r²SCAN+U predicts that Ni2InSbO6 (space group R3) has a density of 6.70 g/cm³.